Computed values

compound, space group, system, theory, remark, hole mass (harmonic mean over directions) [m_e]
LaCN2Cl, P21/m, -3.6% biaxial strain in the (001) plane, vdW-DF, doubtful, 1.820
C4H4O2, P21, at 2 GPa, HSE06+D3, doubtful: two programs disagree under rVV10, 2.464